First-principles data

hydroxylated monoclinic HfO2(-111), with 2.3 terminal OH and 2.3 bridging OH per nm², band of the O-C stretch of C bonded to Mo and O (the higher in wavenumber of 2 such; one mode per cell) at the reacting site after the step Mo(CO)6 → Mo(CO)5* + CO, 1.3 nm² cell / rev-vdW-DF2 (remark: such values missed their lab check in r2SCAN+rVV10; the product may have lower forms) / harmonic frequency 1880 cm^-1